Calculations on the 121Sb Mössbauer spectrum of FeSb3(PO4)4 (space group Pm) with DFT (r2SCAN) yield a mean isomer shift against InSb of -8.40 mm/s.
With DFT (r2SCAN), we obtain for CaCu₄Ga₈ (space group I4/mmm, #139) a mean Bader charge (Ca) of 1.33 e, a mean Bader charge (Cu) of -0.23 e and a mean Bader charge (Ga) of -0.05 e.
With r2SCAN+rVV10, we obtain for Br₆I₂NpRb (space group P1̄, #2) a sizes of spin moments (with spin-orbit coupling, Np) of 2.22 μB.
With r2SCAN+U+rVV10 shifted to the HSE06 gap, we obtain for SrCa2VCl8 (space group P2/m) an onset of direct absorption at 1 per μm of 5.37 eV, a calculated onset above band gap of 1.03 eV, an onset of direct absorption at 10 per μm of 7.14 eV, a direct absorption at 589 nm of 0.00 per μm and an efficiency of an ideal solar cell 0.5 μm thick by direct absorption of 0.0 %.
With DFT (r2SCAN), we obtain for Ca₃LaRh (space group C2/m, #12) a shear modulus of 12.8 GPa, a Young's modulus of 32.7 GPa, a Poisson ratio of 0.28, a density of 3.41 g/cm³, a hydrostatic bulk modulus of 24.2 GPa and a universal anisotropy index of 0.31.
Calculations on Ga₂Ge₃Sr₂ (space group Cmcm, #63) with DFT (r2SCAN) yield an interband ε2 (0.5 eV) of 65, an interband ε2 (0.75 eV) of 52, an interband ε2 (1 eV) of 38, an interband ε2 (1.25 eV) of 30, an interband ε2 (1.5 eV) of 24 and an interband ε2 (2 eV) of 20.
With DFT (r2SCAN), we obtain for Ce2RhN3 (space group Immm) a volume of 13.9 Å³/atom.
With DFT (r2SCAN), we obtain for AgCo₂Y₆ (space group Immm, #71) a magnetic moment of 0.00 μB/atom.
With r2SCAN+rVV10, we obtain for MnPS₃ (space group P3̄1m, #162) a field gradient Vzz (S) of 17.6 ×10²¹ V/m², a field gradient's asymmetry (S) of 0.08, a quadrupole coupling size (S) of 29.5 MHz and a highest NQR line (S) of 14.8 MHz.
Calculations on Ba₈Cu₃In₄N₅ (space group Immm, #71) with r2SCAN+rVV10 yield a permittivity at 633 nm (ε1) of 7.1 and a permittivity at 633 nm (ε2) of 11.
With r2SCAN+U, we obtain for NpO₆TaTl (space group Imma, #74) a calculated band gap of 2.30 eV.
With DFT (r2SCAN), we obtain for AgLa₃N₃ (space group P4/mmm, #123) an elastic constant (C11) of 191 GPa, an elastic constant (C12) of 82.1 GPa, an elastic constant (C13) of 66.6 GPa, an elastic constant (C33) of 239 GPa, an elastic constant (C44) of 53.0 GPa and an elastic constant (C66) of 69.4 GPa.